hydrolysis of the Si–O bond in the SiGe cluster model SiH₂(GeH₃)-OH by H2O in aqueous solution, 3 further explicit waters, in pure water, associative path by DLPNO-CCSD(T)/CBS//B3LYP-D4 plus ωB97M-V/SMD solvation (remark: this method missed its lab check) => activation free energy at 25 °C (largest rise from the reactants or any earlier minimum) 106.5 kJ/mol, per-bond log10 TST rate (rate in s⁻¹) in water alone at T = 25 °C -5.9
the aqueous cleavage of the Si-N bond of Si(OH)3-NHSiH3 (a cluster model of silicon nitride) by HF, no further explicit waters, etchant at 1 mol/L, associative path by ωB97M-V/SMD//B3LYP-D4 (remark: this method missed its lab check; ωB97M-V's Si-N barriers are far below those from measured etch rates) => activation free energy at 25 °C (largest rise from the reactants or any earlier minimum) 50.2 kJ/mol, log10 of the Eyring rate constant per bond (s⁻¹) at 25 °C and 1 M etchant 4.0, dilute-limit log k at 25 °C (k = second-order Eyring rate constant per bond in M⁻¹ s⁻¹) 4.0
F⁻-mediated splitting of SiH₂(GeH₃)-GeH₃ (SiGe model cluster) at its Si–Ge bond under aqueous conditions, no further explicit waters, etchant at 1 mol/L, associative path by r2SCAN-D4/SMD//B3LYP-D4 (remark: this method missed its lab check; rough, as its top isn't a saddle; with so few waters the barrier may be far off; ωB97M-V's barriers for Ge and SiGe are far above those from measured etch rates) => activation free energy at 25 °C (largest rise from the reactants or any earlier minimum) 31.7 kJ/mol, log10 of the Eyring rate constant per bond (s⁻¹) at 25 °C and 1 M etchant 7.2
the aqueous cleavage of the Ge-O bond of Ge(OH)3-OSiH3 (a cluster model of SiGe's oxide) by HF, 1 further explicit water, etchant at 1 mol/L, associative path by DLPNO-CCSD(T)/CBS//B3LYP-D4 plus ωB97M-V/SMD solvation (remark: this method missed its lab check) => activation free energy at 25 °C (largest rise from the reactants or any earlier minimum) 60.1 kJ/mol, log10 of the Eyring rate constant per bond (s⁻¹) at 25 °C and 1 M etchant 2.3
aqueous Ge(SiH₃)(OH)₂-SiH₃ + HF reaction (Ge–Si cleavage, SiGe cluster model), no further explicit waters, etchant at 1 mol/L, direct path with no adduct by ωB97M-V/SMD//B3LYP-D4 (remark: this method missed its lab check; ωB97M-V's barriers for Ge and SiGe are far above those from measured etch rates) => activation free energy at 25 °C (largest rise from the reactants or any earlier minimum) 177.2 kJ/mol, log10 of the Eyring rate constant per bond (s⁻¹) at 25 °C and 1 M etchant -18.2, dilute-limit log k at 25 °C (k = second-order Eyring rate constant per bond in M⁻¹ s⁻¹) -18.0
the aqueous cleavage of the Si-N bond of SiF3-NHSi(OH)3 (a cluster model of silicon nitride) by acid hydrolysis with H3O⁺, 3 further explicit waters, etchant at 1 mol/L, an alternative to the lowest path found, associative path by PBE0-D3(BJ)/SMD//B3LYP-D4 (remark: this method missed its lab check; ωB97M-V's Si-N barriers are far below those from measured etch rates) => activation free energy at 25 °C (largest rise from the reactants or any earlier minimum) 54.8 kJ/mol
H₂O₂-mediated cleavage of the Si-N bond of the silicon nitride cluster model Si(NH₂)₃-N(SiH₃)₂ in water, the O-O bond of H₂O₂ staying intact, 3 further explicit waters, etchant at 1 mol/L, an alternative to the lowest path found, associative path by LC-ωPBE-D3(BJ)/SMD//B3LYP-D4 (remark: this method missed its lab check; ωB97M-V's Si-N barriers are far below those from measured etch rates) => activation free energy at 25 °C (largest rise from the reactants or any earlier minimum) 86.0 kJ/mol
the aqueous cleavage of the Si-O bond of Si(OH)3-OC(O)CH3 (a cluster model of deposited SiO2) by OH⁻, 3 further explicit waters, etchant at 1 mol/L, an alternative to the lowest path found, associative path by PBE0-D3(BJ)/SMD//B3LYP-D4 (remark: this method missed its lab check) => activation free energy at 25 °C (largest rise from the reactants or any earlier minimum) 58.7 kJ/mol
the aqueous cleavage of the Si-O bond of SiF3-OTi(OH)3 (a cluster model of a silicate of Ti) by water, 3 further explicit waters, in pure water, an alternative to the lowest path found, associative path by LC-ωPBE-D3(BJ)/SMD//B3LYP-D4 (remark: this method missed its lab check; the metal has fewer neighbors than in many solids, so may react far more easily than its film; the metal may hold too few waters; forms with a further bridge, which can be much lower, were left out) => activation free energy at 25 °C (largest rise from the reactants or any earlier minimum) 55.9 kJ/mol
F⁻-mediated splitting of Ti(OH)₃-OTi(OH)₃ (TiO₂ model cluster) at its Ti–O bond under aqueous conditions, 2 further explicit waters, etchant at 1 mol/L, a path on which the metal first binds the new group by ωB97M-V/SMD//B3LYP-D4 (remark: this method missed its lab check; the metal has fewer neighbors than in many solids, so may react far more easily than its film; the metal may hold too few waters; ωB97M-V's barriers on metals are below measured ones; forms with a further bridge, which can be much lower, were left out) => activation free energy at 25 °C (largest rise from the reactants or any earlier minimum) 41.4 kJ/mol, log10 of the Eyring rate constant per bond (s⁻¹) at 25 °C and 1 M etchant 5.5
NH₄⁺-assisted Si–Ge cleavage by aqueous HF₂⁻ in the SiH(GeH₃)₂-GeH₃ model of SiGe, 3 further explicit waters, etchant at 1 mol/L, its parts already together, an alternative to the lowest path found, associative path by ωB97M-V/C-PCM//B3LYP-D4 (remark: this method missed its lab check; ωB97M-V's barriers for Ge and SiGe are far above those from measured etch rates) => activation free energy at 25 °C (largest rise from the reactants or any earlier minimum) 105.3 kJ/mol
Si-Sn bond oxidation in an aqueous medium with HO₂⁻ as the oxidant (SiGeSn represented by a SiH₃-SnH₃ cluster), 3 further explicit waters, etchant at 1 mol/L, multistep oxidation by ωB97M-V/SMD//B3LYP-D4 (remark: this method missed its lab check) => activation free energy at 25 °C (largest rise from the reactants or any earlier minimum) 35.7 kJ/mol, log10 of the Eyring rate constant per bond (s⁻¹) at 25 °C and 1 M etchant 6.5
the aqueous cleavage of the Si-O bond of Si(OH)2F-OH by water, 3 further explicit waters, in pure water, an alternative to the lowest path found, associative path by PBE0-D3(BJ)/SMD//B3LYP-D4 (remark: this method missed its lab check; a structure keeps a stray imaginary mode) => activation free energy at 25 °C (largest rise from the reactants or any earlier minimum) 56.1 kJ/mol
aqueous cleavage of the Si-O bond of Si(CH3)2-O in the ring Si(CH3)2O(SiH2O) (a cluster model of a low-k organosilicate) by F⁻, 3 further explicit waters, etchant at 1 mol/L, associative path by ωB97M-V/SMD//B3LYP-D4 (remark: this method missed its lab check) => activation free energy at 25 °C (largest rise from the reactants or any earlier minimum) 34.7 kJ/mol, log10 of the Eyring rate constant per bond (s⁻¹) at 25 °C and 1 M etchant 6.7, dilute-limit log k at 25 °C (k = second-order Eyring rate constant per bond in M⁻¹ s⁻¹) 6.7
the aqueous cleavage of the Si-O bond of SiF3-OSiH3 (a cluster model of SiO2) by OH⁻, no further explicit waters, etchant at 1 mol/L, associative path by DLPNO-CCSD(T)/CBS//B3LYP-D4 plus ωB97M-V/SMD solvation (remark: this method missed its lab check; with so few waters the barrier may be far off) => activation free energy at 25 °C (largest rise from the reactants or any earlier minimum) 90.9 kJ/mol, log10 of the Eyring rate constant per bond (s⁻¹) at 25 °C and 1 M etchant -3.1
the aqueous cleavage of the Ge-Si bond of Ge(OH)3-SiH3 (a cluster model of SiGe) by water (helped by H3PO4), 3 further explicit waters, etchant at 1 mol/L, direct path with no adduct by LC-ωPBE-D3(BJ)/SMD//B3LYP-D4 (remark: this method missed its lab check; ωB97M-V's barriers for Ge and SiGe are far above those from measured etch rates) => activation free energy at 25 °C (largest rise from the reactants or any earlier minimum) 189.8 kJ/mol, log10 of the Eyring rate constant per bond (s⁻¹) at 25 °C and 1 M etchant -20.5
aqueous-phase scission of the Si-O linkage by H₃PO₄ with H₃O⁺ in the Si(CH₃)₃-OSiH₃ cluster representing a low-κ organosilicate dielectric, 3 further explicit waters, etchant at 1 mol/L, its parts already together, direct path with no adduct by ωB97M-V/C-PCM//B3LYP-D4 (remark: this method missed its lab check) => activation free energy at 25 °C (largest rise from the reactants or any earlier minimum) 98.2 kJ/mol, log10 of the Eyring rate constant per bond (s⁻¹) at 25 °C and 1 M preassociated etchant -4.4
aqueous cleavage of the Si-C bond of Si(OH)F2-CH2SiH3 (a cluster model of SiC or SiCO) by OH⁻ with N(CH3)4⁺, 3 further explicit waters, etchant at 1 mol/L, its parts already together, associative path by PBE0-D3(BJ)/SMD//B3LYP-D4 (remark: this method missed its lab check) => activation free energy at 25 °C (largest rise from the reactants or any earlier minimum) 119.9 kJ/mol, log10 of the Eyring rate constant per bond (s⁻¹) at 25 °C and 1 M preassociated etchant -8.2
aqueous SiH(GeH₃)₂-OH + HF reaction (Si–O cleavage, SiGe cluster model), 3 further explicit waters, etchant at 1 mol/L, associative path by r2SCAN-D4/SMD//B3LYP-D4 (remark: this method missed its lab check) => activation free energy at 25 °C (largest rise from the reactants or any earlier minimum) 49.9 kJ/mol, log10 of the Eyring rate constant per bond (s⁻¹) at 25 °C and 1 M etchant 4.0
aqueous oxidation of the Si-H bond of Si(SiH₃)₂F-H (a cluster model of silicon) by peracetic acid with HF, 3 further explicit waters, etchant at 1 mol/L, its parts already together, multistep oxidation by ωB97M-V/SMD//B3LYP-D4 (remark: this method missed its lab check) => activation free energy at 25 °C (largest rise from the reactants or any earlier minimum) 99.1 kJ/mol, log10 of the Eyring rate constant per bond (s⁻¹) at 25 °C and 1 M preassociated etchant -4.6
oxidation of the Al–Sb bond in the AlSb cluster model AlCl₂(H₂O)-SbH₂ by H₂O₂ in aqueous solution, 3 further explicit waters, etchant at 1 mol/L, multistep oxidation by LC-ωPBE-D3(BJ)/SMD//B3LYP-D4 (remark: this method missed its lab check; the metal has fewer neighbors than in many solids, so may react far more easily than its film; the metal may hold too few waters; ωB97M-V's barriers on metals are below measured ones) => activation free energy at 25 °C (largest rise from the reactants or any earlier minimum) 58.4 kJ/mol, log10 of the Eyring rate constant per bond (s⁻¹) at 25 °C and 1 M etchant 2.6
the aqueous oxidation of the Si-Si bond of Si(SiH3)(OH)2-SiH3 (a cluster model of silicon) by HO2⁻, no further explicit waters, etchant at 1 mol/L, an alternative to the lowest path found, multistep oxidation by ωB97M-V/SMD//B3LYP-D4 (remark: this method missed its lab check; with so few waters the barrier may be far off) => activation free energy at 25 °C (largest rise from the reactants or any earlier minimum) 40.3 kJ/mol
aqueous Si–N bond cleavage in Si(OH)₃-NHSi(NH₂)₃ (Si3N4 cluster model) by H2O with the assistance of H₃PO₄, 3 further explicit waters, etchant at 1 mol/L, an alternative to the lowest path found, associative path by PBE0-D3(BJ)/SMD//B3LYP-D4 (remark: this method missed its lab check; ωB97M-V's Si-N barriers are far below those from measured etch rates) => activation free energy at 25 °C (largest rise from the reactants or any earlier minimum) 77.3 kJ/mol
aqueous cleavage of the Ge-O bond of Ge(GeH3)3-OH (a cluster model of germanium) by acid hydrolysis with H3O⁺, 3 further explicit waters, etchant at 1 mol/L, associative path by ωB97M-V/SMD//B3LYP-D4 (remark: this method missed its lab check; the vibrations don't confirm a saddle) => activation free energy at 25 °C (largest rise from the reactants or any earlier minimum) 32.0 kJ/mol, log10 of the Eyring rate constant per bond (s⁻¹) at 25 °C and 1 M etchant 7.2, dilute-limit log k at 25 °C (k = second-order Eyring rate constant per bond in M⁻¹ s⁻¹) 7.2
aqueous reaction of the HF₂⁻ ion with MoO₂(OH)-NHMoO₂OH (a model cluster for the oxidised surface of molybdenum nitride) that breaks the Mo–N bond, 3 further explicit waters, etchant at 1 mol/L, a path on which the metal first binds the new group by ωB97M-V/SMD//B3LYP-D4 (remark: this method missed its lab check; another path, with a much lower barrier, may be taken instead; the metal has fewer neighbors than in many solids, so may react far more easily than its film; the metal may hold too few waters; ωB97M-V's barriers on metals are below measured ones; forms with a further bridge, which can be much lower, were left out) => activation free energy at 25 °C (largest rise from the reactants or any earlier minimum) 20.9 kJ/mol, log10 of the Eyring rate constant per bond (s⁻¹) at 25 °C and 1 M etchant 9.1
Si-Cl acid hydrolysis of Si(SiH₃)₃-Cl with H₃O⁺ (halogen-etched Si cluster model, aqueous), 4 further explicit waters, etchant at 1 mol/L, associative path by r2SCAN-D4/SMD//B3LYP-D4 (remark: this method missed its lab check; probably too high, as the hydronium must stay beside the bond) => activation free energy at 25 °C (largest rise from the reactants or any earlier minimum) 49.4 kJ/mol, log10 of the Eyring rate constant per bond (s⁻¹) at 25 °C and 1 M etchant 4.1
the aqueous cleavage of the Ge-Si bond of Ge(OH)F2-SiH3 (a cluster model of SiGe) by OH⁻, 3 further explicit waters, etchant at 1 mol/L, associative path by ωB97M-V/C-PCM//B3LYP-D4 (remark: this method missed its lab check; ωB97M-V's barriers for Ge and SiGe are far above those from measured etch rates) => activation free energy at 25 °C (largest rise from the reactants or any earlier minimum) 145.5 kJ/mol, log10 of the Eyring rate constant per bond (s⁻¹) at 25 °C and 1 M etchant -12.7
aqueous cleavage of the Hf-N bond of Hf(NH2)3-NHHf(NH2)3 (a cluster model of a nitrogen-rich nitride of Hf) by F⁻, 3 further explicit waters, etchant at 1 mol/L, an alternative to the lowest path found, a path on which the metal first binds the new group by r2SCAN-D4/SMD//B3LYP-D4 (remark: this method missed its lab check; rough, as a constrained structure stands in for a saddle; the metal has fewer neighbors than in many solids, so may react far more easily than its film; the metal may hold too few waters; ωB97M-V's barriers on metals are below measured ones; forms with a further bridge, which can be much lower, were left out) => activation free energy at 25 °C (largest rise from the reactants or any earlier minimum) 54.0 kJ/mol